First-principles data

| formula | system | functional | remark | 0 K thermochemical threshold energy [eV] |
|---|---|---|---|---|
| gas-phase dissociative electron attachment e⁻ + CF2=CFCH=CH2 → C2F3⁻ + C2H3 | parent molecule: 1,1,2-trifluoro-1,3-butadiene | B2GP-PLYP-D3(BJ)//ωB97X-D3(BJ) | not checked against measurements | 3.03 |
| reaction Fe(CO)(NO)(g) + e⁻ → Fe(NO)⁻(g) + CO(g) | - | PBE0-D3(BJ)//ωB97X-D3(BJ) | not checked against measurements | 0.29 |
| reaction CuFCl(g) + e⁻ → CuCl⁻(g) + F(g) | - | r²SCAN-D4//ωB97X-D3(BJ) | not checked against measurements; an electronic state is unsure | 2.25 |
| gas-phase dissociative electron attachment e⁻ + SnH2(NMe3) → SnH(NMe3) + H⁻ | - | PBE0-D3(BJ)//ωB97X-D3(BJ) | not checked against measurements | 2.07 |
| gas-phase dissociative ionization e⁻ + Ni(OH)(Me-amd) → Ni(Me-amd) + OH⁺ + 2 e⁻ | Me-amd: N,N'-dimethylacetamidinato | B2GP-PLYP-D3(BJ)//ωB97X-D3(BJ) | not checked against measurements | 16.36 |
| ion-pair process e⁻ + MoO$_{2}$Cl$_{2}$(AsH$_{3}$) → [MoO$_{2}$Cl$_{2}$]⁻ + [AsH$_{3}$]⁺ + e⁻ (gas phase) | - | r²SCAN-D4//ωB97X-D3(BJ) | not checked against measurements | 7.34 |
| gas-phase dissociative electron attachment e⁻ + AlH2(OMe) → AlH2⁻ + OCH3 | - | B2GP-PLYP-D3(BJ)//ωB97X-D3(BJ) | not checked against measurements | 4.04 |
| the gas-phase dissociative electron attachment e⁻ + ReO2(NMe2) → ReO2 + NMe2⁻ | - | CCSD(T)//ωB97X-D3(BJ) | not checked against measurements; some of this molecule's thresholds have a large triples correction | 4.03 |
| gas-phase dissociative ionization e⁻ + GeMeI3 → GeI3 + CH3⁺ + 2 e⁻ | - | PBE0-D3(BJ)//ωB97X-D3(BJ) | not checked against measurements | 12.86 |
| reaction TaCl$_{4}$(NH$_{2}$)(g) + e⁻ → TaCl$_{3}$(NH$_{2}$)⁻(g) + Cl(g) | - | r²SCAN-D4//ωB97X-D3(BJ) | not checked against measurements | 2.79 |
| gas-phase ion-pair formation e⁻ + Pt(MeCp)Me3 → PtMe3⁺ + MeCp⁻ + e⁻ | - | PBE0-D3(BJ)//ωB97X-D3(BJ) | not checked against measurements | 8.10 |
| reaction GeClBr$_{3}$(g) + e⁻ → GeClBr$_{2}$⁻(g) + Br(g) | - | r²SCAN-D4//ωB97X-D3(BJ) | not checked against measurements | -0.68 |
| the gas-phase dissociative ionization e⁻ + 1,4-C6H4(NH2)2 → C6H7N2 (SMILES [NH]c1ccc(N)cc1) + H⁺ + 2 e⁻ | parent molecule: 1,4-diaminobenzene | B2GP-PLYP-D3(BJ)//ωB97X-D3(BJ) | this method's mean absolute error is over its lab check's limit; spin-contaminated | 17.32 |
| the gas-phase dissociative ionization e⁻ + TaClBr3 → TaClBr2 + Br⁺ + 2 e⁻ | - | r²SCAN-D4//ωB97X-D3(BJ) | not checked against measurements; a ground state's spin is unsure | 15.72 |
| ion-pair dissociation of gaseous SrO into Sr⁺ and O⁻ by electron impact | - | PBE0-D3(BJ)//ωB97X-D3(BJ) | not checked against measurements | 8.48 |
| the gas-phase dissociative electron attachment e⁻ + tBuBr → tBu + Br⁻ | parent molecule: tert-butyl bromide | B2GP-PLYP-D3(BJ)//ωB97X-D3(BJ) | not checked against measurements | -0.34 |
| dissociative ionization of gas-phase IrFCl$_{2}$ by electron impact to give IrFCl⁺ + Cl + 2e⁻ | - | B2GP-PLYP-D3(BJ)//ωB97X-D3(BJ) | not checked against measurements | 12.66 |
| gas-phase ion-pair formation e⁻ + Y(EtCp)3 → Y(EtCp)2⁺ (rearranged) + EtCp⁻ + e⁻ | - | ωB97M-V//ωB97X-D3(BJ) | not checked against measurements | 6.68 |
| gas-phase CO⁺ formation via e⁻ + W(C$_{2}$H$_{4}$)(CO)$_{4}$ → W(C$_{2}$H$_{4}$)(CO)$_{3}$ + CO⁺ + 2e⁻ | - | r²SCAN-D4//ωB97X-D3(BJ) | not checked against measurements | 15.92 |
| gas-phase dissociative ionization e⁻ + AsH2(NHMe) → AsH2 + NHMe⁺ (rearranged) + 2 e⁻ | - | PBE0-D3(BJ)//ωB97X-D3(BJ) | not checked against measurements | 8.52 |
| gas-phase dissociative ionization e⁻ + PtMe → Pt⁺ + CH3 + 2 e⁻ | - | PBE0-D3(BJ)//ωB97X-D3(BJ) | not checked against measurements | 11.95 |
| gas-phase ion-pair formation e⁻ + ReMe → Re⁺ + CH3⁻ + e⁻ | - | ωB97M-V//ωB97X-D3(BJ) | not checked against measurements; unsure, as CCSD(T) disagrees | 9.95 |
| the gas-phase dissociative ionization e⁻ + MoCp(OH)2 → Mo(OH)2⁺ + Cp + 2 e⁻ | - | B2GP-PLYP-D3(BJ)//ωB97X-D3(BJ) | not checked against measurements; a ground state's spin is unsure | 10.62 |
| gas-phase dissociative ionization e⁻ + GaH2Me → GaHMe⁺ + H + 2 e⁻ | - | PBE0-D3(BJ)//ωB97X-D3(BJ) | not checked against measurements | 9.71 |